compound & symmetry & system & method & remark & result \\
\hline
hydroxylated m-HfO₂(1̄11) (2.3 terminal OH and 2.3 μ-OH per nm²) & - & band of the bend of OH bonded to two Hf (the 3rd highest in wavenumber of 4 such; one mode per cell) at the reacting site before the step (O)2HfCl2* + H2O → (O)2HfCl(OH)* + HCl (earlier: HfCl4 binds at O-H and loses Cl as HCl, then the grafted group loses Cl as HCl to another O-H), cell covering 1.3 square nanometres & r2SCAN+rVV10 & such values missed their lab check in r2SCAN+rVV10 & harmonic vibrational frequency 869 cm⁻¹; harmonic frequency ω of the deuterated analog (D for H) 630 cm⁻¹ \\
α-cristobalite SiO₂(101) at a coverage of 4.9 NH₂ nm⁻² & - & band of the N-C stretch of CH3 bonded to N (mixed with the C-C stretch of CH3 bonded to C; the lower in wavenumber of 2 such; one mode per cell) at the reacting site after the step N-H* + Hf(NEtMe)4 → N-Hf(NEtMe)3* + HNEtMe, cell covering 1.6 square nanometres & rev-vdW-DF2 & such values missed their lab check in r2SCAN+rVV10; one of several forms of this termination; the product may have lower forms & harmonic vibrational frequency 964 cm⁻¹ \\
β-Si₃N₄ & P6₃/m & pair made of a N monovacancy and H in an interstitial position, charge -3, Cs symmetry, local vibrational mode: the 2nd highest of 2, a bend or wag of H across its bond to Si, in a phonon gap & r2SCAN meta-GGA & its lab check passed, but had no case like this & harmonic frequency 790 cm⁻¹; harmonic frequency with ¹⁵N substituted for a nearby ¹⁴N atom 785 cm⁻¹ \\
Si(001)-2x1 with a chemisorbed H layer & - & band of the Si-B stretch of BH2 bonded to two Si (mixed with the motion of the slab's own bonds; the lower in wavenumber of 2 such; one mode per cell) at the reacting site after the step BH3(g) + H* → BH2* + H2(g) (at a surface Si atom), cell covering 2.4 square nanometres & r2SCAN+rVV10 & the product may have lower forms & harmonic vibrational frequency 474 cm⁻¹; harmonic frequency ω of the deuterated analog (D for H) 452 cm⁻¹ \\
gaseous InOCl & - & name: chlorooxoindium & ωB97X-D3(BJ) & - & vibrational wavenumber in the harmonic approximation (mode 1 out of 4, lowest first) 135 cm⁻¹; vibrational wavenumber in the harmonic approximation (mode 2 out of 4, lowest first) 135 cm⁻¹; vibrational wavenumber in the harmonic approximation (mode 3 out of 4, lowest first) 404 cm⁻¹; vibrational wavenumber in the harmonic approximation (mode 4 out of 4, lowest first) 828 cm⁻¹ \\
hydroxylated α-Al2O3(0001), with 15.3 bridging OH per nm² & - & band of the bend of OH bonded to two Al (the 2nd highest in wavenumber of 3 such; 2 modes per cell) at the reacting site before the step O-H* + SiCl4 → O-SiCl3* + HCl, 1.4 nm² cell & GGA-PBEsol & such values missed their lab check in r2SCAN+rVV10; less sure, as it couples to atoms that were held & harmonic vibrational frequency (intensity-weighted average) 779 cm⁻¹ \\
4H-SiC & P6₃mc & pair made of B at the C position and H in an interstitial position, 4H polytype, charge 0, Cs symmetry, local vibrational mode: the 2nd highest of 2, a bend or wag of H across its bond to B & r2SCAN meta-GGA & - & harmonic frequency 1550 cm⁻¹; harmonic LVM frequency ω after D-for-H substitution at the defect 1128 cm⁻¹ \\